DFT results

AlCuTi2 (space group Pmmm) by optB88-vdW → theoretical band gap 0.00 eV
FeScC2 (space group P4/nmm) by WC → formation energy -0.37 eV/atom
In2AuSrGe (space group I4mm) by RPA@r²SCAN → formation energy -0.48 eV/atom
TaLaN2O (space group Fmmm), (100) biaxial strain, ε = +0.5% by HSE06 → longest distance from O to its first shell of neighbours 2.027 Å, strain normal to the (100) plane -0.290 %
double perovskite strontium aluminum tantalate (space group Fm-3m), under uniaxial strain of -2% in the [110] direction by HSE06 → theoretical smallest direct gap 4.683 eV, median energy of the optical transitions 10.74 eV
C20H16Br2 (space group P-1) by optB86b-vdW → theoretical smallest direct gap 3.356 eV
Sn4Ni (space group P3121) by PBEsol → volume 22.3 Å³/atom
InNbO4 (indium niobate) (space group P2/c) by HSE06 → theoretical band gap 4.87 eV
ZrAl2CaO6 (space group R3) by MACE-MPA-0+D3(BJ) (machine-learned potential) → volume 10.2 Å³/atom
Sn3AlNb2 (space group Fdd2) by HSE06 → formation energy -0.13 eV/atom
CoHgCsH6 (space group P312), at 3 GPa by GLLB-SC → mean electron effective mass 0.91 m_e
Mo6AlNb (space group P4/mmm), (001) biaxial strain, ε = +1.5% by PET-OMat-S (machine-learned potential) → volume 16.2 Å³/atom
SnIr7 (space group Fm-3m), under uniaxial strain of +1.6% in the [110] direction by GFN1-xTB (tight binding) → energy relative to the unstrained cell 3.983 meV/atom, uniaxial stress, positive in tension 4.852 GPa
UAuP2 (space group I4/mmm) by HISS → density of states within about 0.2 eV of the Fermi level 0.203 states/eV per atom, spin polarisation near the Fermi level 9.06 %
CdI2-type silicon disulfide by MACE-MPA-0+D3(BJ) (machine-learned potential) → formation energy -0.68 eV/atom; vs observed: SiS2 (Ibam): formation enthalpy = -250.6 kJ/mol (298 K)
In2SeS (space group P-6m2) by PET-OMAD-S+D3(BJ) (machine-learned potential) (remark: without LO-TO splitting) → highest zone-center phonon frequency 284 cm-1